r2SCAN+U run on Sr4CoFeO8 [Cmmm] finished: effective hole mass parallel to a = 0.31 m0, effective hole mass along the crystallographic c axis = 0.96 m0, hole effective mass along b = 1.2 m0
r2SCAN+rVV10 run on Tl5PS4F2 [Amm2, no. 38] finished: effective hole mass parallel to a = 0.62 m0, hole effective mass along b = 1.4 m0, effective hole mass along the crystallographic c axis = 1.9 m0